Computed values

According to DFT (r2SCAN), an O atom (bonded to 1 In and 2 Ga; 3.83 Å from the defect) at interstitial H (charge +1; as a hydroxyl; nearest metals Ga at 2.3 Å, Ga at 2.5 Å, Zn at 2.6 Å, In at 2.7 Å and Zn at 3.2 Å) in amorphous In-Ga-Zn oxide (In:Ga:Zn = 2:2:1) (remark: not checked against measurements; a learned potential made the glass; without the cell's charged background, about 0.2 eV higher per unit of positive charge; with the core hole its sign may differ) has an initial-state contribution to the O 1s binding energy shift from the average over O atoms in the defect-free film of 0.47 eV and a ΔE$_B$(O 1s, initial state) with respect to the same site in the defect-free cell of 0.15 eV.

According to r2SCAN+rVV10, the band of the antisymmetric Si-H stretch of SiH3 bonded to Si (2 modes per cell) at the reacting site after the step Si2H6(g) → Si2H5* + H* (at the two atoms of one dimer (bare Si and bare Ge)) on otherwise H-covered Si(001)-2×1 (2.4 nm² cell) (remark: not checked against measurements; this method's intensities are noisy on Si and Ge, and weak ones by twofold or more; the product may have lower forms) has an IR intensity per cell from the dynamic dipole normal to the surface of 67 km/mol.

According to B2GP-PLYP-D3(BJ)//ωB97X-D3(BJ), the gas-phase ion-pair formation e⁻ + SnMe2(NH2) → SnMe(NH2)⁺ + CH3⁻ + e⁻ (remark: not checked against measurements) has a 0 K thermochemical threshold energy of 9.18 eV.

According to rev-vdW-DF2, Al(CH3CH(CH2)CH3)Cl adsorbed on Al-terminated γ-TiAl(110) (remark: this method missed its lab check) has an E$_f$ (vs. Al(s), CH$_4$(g), HCl(g), H$_2$(g)) of 0.03 eV.

At the TASK level, PtCd (space group P4/mmm) (remark: not checked against measurements) shows a ballistic-limit conductance per cross-sectional area, current crossing the (001) plane of 0.748 ×10¹⁵ S/m², a ballistic-limit conductance per cross-sectional area, current crossing the (100) plane of 0.651 ×10¹⁵ S/m², a ballistic-limit conductance per cross-sectional area, current crossing the (110) plane of 0.593 ×10¹⁵ S/m², a ballistic-limit conductance per cross-sectional area, current crossing the (101) plane of 0.661 ×10¹⁵ S/m², a ballistic-limit conductance per cross-sectional area, current crossing the (111) plane of 0.634 ×10¹⁵ S/m² and an orientation-averaged ballistic conductance per unit area of 0.656 ×10¹⁵ S/m².

At the HSE06 ΔSCF on r2SCAN+rVV10 geometries level, an O atom (in O2S; bonded to S, and to Si of the surface; accepting an H bond from O) of reacted SO2 (inserted into a surface Si-O bond) on amorphous SiO$_2$ with a surface OH density of 4.1 nm⁻² (coverage 0.69 per nm²) (remark: not checked against measurements; one small patch, and a learned potential made the glass; the surface is metastable, as it has a lower form; other products may be lower) shows an E$_B$(O 1s) − E$_B$(O 1s, O bonded to S in SO$_2$ gas) of -0.82 eV.

At the r2SCAN ΔSCF on r2SCAN+rVV10 geometries level, a Hf atom (bonded to 4 O, and to 3 O of the surface) of intact adsorbed Hf(OMe)4 on amorphous Al2O3 with 7.2 OH per nm² (coverage 0.90 per nm²) (remark: its lab check passed, but had no case like this; one small patch, and a learned potential made the glass; the surface is metastable, as it has a lower form; partly dissociated, with a bond stretched by over 18%; its calibration, in a metal, may not carry over; a bond of the surface opens; less sure for a transition metal in a compound) shows a binding energy E$_b$ of the hafnium 4f7/2 level with respect to the vacuum level of the surface without adsorbates (calibrated to one measured line) of 21.70 eV.

According to CCSD(T)//ωB97X-D3(BJ), the dipolar dissociation (DD) channel e⁻ + AlCl(OH₂) → Cl⁻ + [Al(OH₂)]⁺ + e⁻ (gas phase) (remark: not checked against measurements) has a 0 K thermochemical threshold energy of 6.70 eV.

At the PBE0-D3(BJ)//ωB97X-D3(BJ) level, the TiF(OH)⁻ + F dissociation channel of electron attachment to an isolated TiF$_2$(OH) molecule (remark: not checked against measurements) shows a 0 K thermochemical threshold energy of 5.67 eV.

At the DFT (r2SCAN) level, O interstitial at the asymmetric 77° (9 $\bar{5}$ $\bar{4}$ $\bar{3}$)/($\bar{3}$ 8 $\bar{5}$ $\bar{7}$) grain boundary in hcp Ru (site ranked 35 of 116 from the most stable by a learned potential, 1.09 solute atoms per nm²) (remark: the solute changed the boundary's structure; it moved off that site as it relaxed) shows a minimum O–Ru separation of 1.98 Å, a Bader-analysis charge state of the oxygen solute (negative = electrons gained) of -0.95 e and an oxygen solute atomic volume from Voronoi tessellation of 11.3 Å^3.

At the r2SCAN + T-matrix and Boltzmann transport level, C at the O position in rutile SnO$_2$ (charge +4, C relaxed off the site, like an interstitial beside a vacancy, no free-carrier scattering, averaged over directions) (remark: this method missed its lab check on dopants that give free carriers; the defect's scattering is probably a little low) shows a κ$_L$ at room temperature with 1 × 10¹⁷ defects/cm³ of 47.0 W m-1 K-1, a lattice thermal conductivity κ$_L$ (300 K, 1e18 defects/cm³) of 45.8 W m-1 K-1, a lattice thermal conductivity at room temperature for a defect concentration of 1 × 10¹⁹ cm⁻³ of 37.8 W m-1 K-1, a κ$_{ph}$ (T = 300 K, N$_{def}$ = 1 × 10²⁰ cm⁻³) of 18.6 W m-1 K-1 and a κ$_L$ at room temperature with 1 × 10²¹ defects/cm³ of 5.98 W m-1 K-1.

At the r2SCAN+rVV10 level, the reaction Mo(CO)6 → Mo(CO)5* + CO on Si$_{0.5}$Ge$_{0.5}$(100)-2×1 surface with one hydrogen atom bonded to each end of every dimer (1.22 nm² cell) (remark: not checked against measurements; one random arrangement of the alloy) shows an energy change of reaction from isolated reactants to adsorbed products of 0.30 eV, an overall reaction energy, separated reactants to separated products of 0.50 eV and a desorption energy E$_{des}$ of the gas-phase product of 0.20 eV.